Computed values

Within DFT (r2SCAN), the gallium aluminum silicide GaAl<sub>14</sub>Si (Amm2) is found to have an unscreened plasma frequency of 9.30 eV, an RMS Fermi velocity of 11.9 ×10⁵ m/s, a resistivity–mean free path product (ρλ) of 7.21 ×10⁻¹⁶ Ω m², a lowest free-carrier plasma energy of 8.97 eV, a largest principal plasma frequency of 9.72 eV and a best-axis ρλ of 7.01 ×10⁻¹⁶ Ω m².
Within r2SCAN+U, the cerium zirconium oxide Ce<sub>5</sub>Zr<sub>2</sub>O<sub>12</sub> (C2/m) is found to have an unscreened plasma frequency of 0.23 eV, an RMS Fermi velocity of 0.17 ×10⁵ m/s, a resistivity–mean free path product (ρλ) of 176 ×10⁻¹⁶ Ω m², a lowest free-carrier plasma energy of 0.16 eV, a largest principal plasma frequency of 0.30 eV and a best-axis ρλ of 112 ×10⁻¹⁶ Ω m².